DFT results

Task: estimate the DFT (r2SCAN) result for Pd4Sr3Si2 (space group C2/m).
Answer: absorption cross section per unit volume of a small sphere in water from 400 to 700 nm 27 μm²/μm³ and absorption cross section per unit volume of a small sphere in water from 700 to 1350 nm 6.5 μm²/μm³

Task: estimate the DFT (r2SCAN) result for ZnHf2Sc (space group I4/mmm).
Answer: absorption cross section per unit volume of a small sphere in water from 400 to 700 nm 17 μm²/μm³ and absorption cross section per unit volume of a small sphere in water from 700 to 1350 nm 5.9 μm²/μm³

Q: What does DFT (r2SCAN) give for ZnRhSrGe2 (space group I-4m2)?
A: The absorption cross section per unit volume of a small sphere in water from 400 to 700 nm is 17 μm²/μm³ and the absorption cross section per unit volume of a small sphere in water from 700 to 1350 nm is 11 μm²/μm³.

Q: What does DFT (r2SCAN) give for Pt2Ge5 (space group C2/c)?
A: The absorption cross section per unit volume of a small sphere in water from 400 to 700 nm is 9.6 μm²/μm³ and the absorption cross section per unit volume of a small sphere in water from 700 to 1350 nm is 3.6 μm²/μm³.

Task: estimate the DFT (r2SCAN) result for ScRhIrGa (space group F-43m).
Answer: absorption cross section per unit volume of a small sphere in water from 400 to 700 nm 15 μm²/μm³ and absorption cross section per unit volume of a small sphere in water from 700 to 1350 nm 4.1 μm²/μm³

Task: estimate the DFT (r2SCAN) result for TlSc (space group P4/mmm).
Answer: absorption cross section per unit volume of a small sphere in water from 400 to 700 nm 15 μm²/μm³ and absorption cross section per unit volume of a small sphere in water from 700 to 1350 nm 6.6 μm²/μm³

Task: estimate the r2SCAN+rVV10 result for ScY2LaAs4 (space group P2/m).
Answer: absorption cross section per unit volume of a small sphere in water from 400 to 700 nm 12 μm²/μm³ and absorption cross section per unit volume of a small sphere in water from 700 to 1350 nm 4.3 μm²/μm³

Task: estimate the DFT (r2SCAN) result for Cu4SrP2 (space group P42/mnm).
Answer: absorption cross section per unit volume of a small sphere in water from 400 to 700 nm 15 μm²/μm³ and absorption cross section per unit volume of a small sphere in water from 700 to 1350 nm 6.2 μm²/μm³

Q: What does DFT (r2SCAN) give for Ir2MgSc (space group P4/mmm)?
A: The absorption cross section per unit volume of a small sphere in water from 400 to 700 nm is 19 μm²/μm³ and the absorption cross section per unit volume of a small sphere in water from 700 to 1350 nm is 7.2 μm²/μm³.

Task: estimate the r2SCAN+rVV10 result for BiBa2Sb2 (space group P4/mbm).
Answer: absorption cross section per unit volume of a small sphere in water from 400 to 700 nm 16 μm²/μm³ and absorption cross section per unit volume of a small sphere in water from 700 to 1350 nm 5.6 μm²/μm³

Q: What does DFT (r2SCAN) give for Zn3CuBa (space group Cmcm)?
A: The absorption cross section per unit volume of a small sphere in water from 400 to 700 nm is 17 μm²/μm³ and the absorption cross section per unit volume of a small sphere in water from 700 to 1350 nm is 4.4 μm²/μm³.

Task: estimate the DFT (r2SCAN) result for In2Pt2Sr (space group P21/m).
Answer: absorption cross section per unit volume of a small sphere in water from 400 to 700 nm 26 μm²/μm³ and absorption cross section per unit volume of a small sphere in water from 700 to 1350 nm 4.7 μm²/μm³

Q: What does DFT (r2SCAN) give for CaHfPd2 (space group P4/mmm)?
A: The absorption cross section per unit volume of a small sphere in water from 400 to 700 nm is 31 μm²/μm³ and the absorption cross section per unit volume of a small sphere in water from 700 to 1350 nm is 5.2 μm²/μm³.

Q: What does DFT (r2SCAN) give for Sr2ZrPd3Sb4 (space group P-4m2)?
A: The absorption cross section per unit volume of a small sphere in water from 400 to 700 nm is 17 μm²/μm³ and the absorption cross section per unit volume of a small sphere in water from 700 to 1350 nm is 9.2 μm²/μm³.

Task: estimate the DFT (r2SCAN) result for Y2Pt4CuAs3 (space group P-4m2).
Answer: absorption cross section per unit volume of a small sphere in water from 400 to 700 nm 16 μm²/μm³ and absorption cross section per unit volume of a small sphere in water from 700 to 1350 nm 7.5 μm²/μm³

Task: estimate the r2SCAN+rVV10 result for ordered TiTe0.5S1.5 (space group Pm).
Answer: absorption cross section per unit volume of a small sphere in water from 400 to 700 nm 16 μm²/μm³ and absorption cross section per unit volume of a small sphere in water from 700 to 1350 nm 4.7 μm²/μm³

Q: What does DFT (r2SCAN) give for GaScY2N (space group P4/mmm)?
A: The absorption cross section per unit volume of a small sphere in water from 400 to 700 nm is 15 μm²/μm³ and the absorption cross section per unit volume of a small sphere in water from 700 to 1350 nm is 2.7 μm²/μm³.

Q: What does DFT (r2SCAN) give for InMn2Hf3 (space group P4/mmm)?
A: The absorption cross section per unit volume of a small sphere in water from 400 to 700 nm is 7.9 μm²/μm³ and the absorption cross section per unit volume of a small sphere in water from 700 to 1350 nm is 3.2 μm²/μm³.

Q: What does DFT (r2SCAN) give for Al4Ga5Zn (space group C2/m)?
A: The absorption cross section per unit volume of a small sphere in water from 400 to 700 nm is 4.3 μm²/μm³ and the absorption cross section per unit volume of a small sphere in water from 700 to 1350 nm is 1.6 μm²/μm³.

Task: estimate the DFT (r2SCAN) result for InPt2CaGe (space group P4/nmm).
Answer: absorption cross section per unit volume of a small sphere in water from 400 to 700 nm 29 μm²/μm³ and absorption cross section per unit volume of a small sphere in water from 700 to 1350 nm 6.1 μm²/μm³

Task: estimate the DFT (r2SCAN) result for Au2Ti5C3 (space group R-3m).
Answer: absorption cross section per unit volume of a small sphere in water from 400 to 700 nm 15 μm²/μm³ and absorption cross section per unit volume of a small sphere in water from 700 to 1350 nm 5.4 μm²/μm³

Q: What does DFT (r2SCAN) give for ScCoNiZn (space group F-43m)?
A: The absorption cross section per unit volume of a small sphere in water from 400 to 700 nm is 19 μm²/μm³ and the absorption cross section per unit volume of a small sphere in water from 700 to 1350 nm is 4.9 μm²/μm³.

Q: What does DFT (r2SCAN) give for Ga5In7 (space group Pmm2)?
A: The absorption cross section per unit volume of a small sphere in water from 400 to 700 nm is 3.0 μm²/μm³ and the absorption cross section per unit volume of a small sphere in water from 700 to 1350 nm is 0.82 μm²/μm³.

Q: What does DFT (r2SCAN) give for Pd5SrTe2 (space group Immm)?
A: The absorption cross section per unit volume of a small sphere in water from 400 to 700 nm is 24 μm²/μm³ and the absorption cross section per unit volume of a small sphere in water from 700 to 1350 nm is 10 μm²/μm³.